Computed values

Calculations on a (110) slab of Ti<sub>5</sub>WCo<sub>4</sub> [P4/mmm] (8.5 Å thick) with HISS (remark: doubtful: it includes the strain energy of another functional's geometry) yield a surface energy γ of 2.20 J/m^2.
Calculations on NbSeSI<sub>2</sub> [P-1] with r²SCAN+D3(BJ) yield a volume per atom of 29.6 A^3/atom.
With HSE06 hybrid DFT, we obtain for the (110) surface of MgRhNiIn [F-43m] (4.4 Å film) a calculated bandgap energy of 0.00 eV.
Calculations on a (100) film of Ba2PtPd (about 11 Å thick (on the ordered crystal's own axes), with Au for the outermost Pd) with MS0 yield a work function Φ of 2.49 eV.
With r2SCAN meta-GGA, we obtain for Y<sub>7</sub>Sc<sub>7</sub>Te<sub>2</sub>Se<sub>12</sub> [P1] (pair in the close arrangement) a D(E) averaged from about 0.4 eV below to about 0.4 eV above E<sub>F</sub> of 0.559 states/eV per atom.
Calculations on a neutral Li interstitial in Zr3GeO8 [I-42m] (24-atom cell, from the pure elements) with AM05 (remark: doubtful: it includes the strain energy of another functional's geometry) yield a defect formation enthalpy ΔH<sub>f</sub> of 1.53 eV.
Calculations on a (110) slab of LiAuS<sub>2</sub> [C2/m] (12.6 Å thick) with SCAN (remark: doubtful: it includes the strain energy of another functional's geometry) yield a surface energy γ of 1.21 J/m^2.
Calculations on the (11-20) surface of ZrNbCAs [P-3m1] (5.0 Å film) with PET-OMat-S (machine-learned potential) yield a surface energy γ of 2.00 J/m^2.
Calculations on an In atom occupying a Zn lattice site (In_{Zn}) in MnZnTi2O6 [No. 146] (sublattice concentration 1/4) with HSEsol (remark: doubtful: the run may have ended in a false, metastable or unconverged electronic or spin state) yield a total magnetic moment per cell of 19 μB.
Calculations on a neutral O vacancy (1-fold site) in KInW2O8 [P-3m1] (36-atom cell) with HSE06 hybrid DFT (remark: doubtful) yield a calculated largest energy gap near the Fermi level of 3.210 eV.
With r2SCAN meta-GGA, we obtain for a neutral Sc-on-Y antisite (Sc<sub>Y</sub>) (site 2 of 3) in Y<sub>3</sub>Sc<sub>2</sub>GaN<sub>6</sub> [Cm] (36-atom cell, chemical potentials of the pure elements) a defect formation enthalpy ΔH<sub>f</sub> of -0.20 eV.
Calculations on an I-on-Te substitution (I<sub>Te</sub>) in Y<sub>4</sub>C<sub>2</sub>Te [P2<sub>1</sub>/m] (1 out of 4) with r2SCAN meta-GGA yield a D(E) averaged from about 0.4 eV below to about 0.4 eV above E<sub>F</sub> of 0.462 states/eV per atom.
Calculations on a neutral Ag monovacancy (V<sub>Ag</sub>) (next to 7 Ag, 1 Ga and 4 Sn) in Ag<sub>4</sub>GaSn [C2/m] (24-atom cell, chemical potentials of the pure elements) with BEEF-vdW (remark: doubtful: it includes the strain energy of another functional's geometry) yield a defect formation enthalpy ΔH<sub>f</sub> of 0.01 eV.
Calculations on a (010) slab of Mg<sub>2</sub>ZnO<sub>3</sub> [Cmmm] (19.1 Å thick) with N12-SX yield a calculated bandgap energy of 3.12 eV.
Calculations on a neutral In monovacancy (V<sub>In</sub>) in Zr<sub>3</sub>Au<sub>2</sub>In [P4/mmm] (calculated in a cell of 24 atoms) with r2SCAN meta-GGA yield an average outward displacement of the defect's nearest neighbors of -0.014 Å and a largest atomic shift in the host crystal of 0.116 Å.
Calculations on a neutral vanadium monovacancy (v<sub>V</sub>) in VGe<sub>2</sub> [I4/mmm] (calculated in a cell of 27 atoms) with r²SCAN+D3(BJ) yield a D(E) averaged from about 0.4 eV below to about 0.4 eV above E<sub>F</sub> of 0.572 states/eV per atom.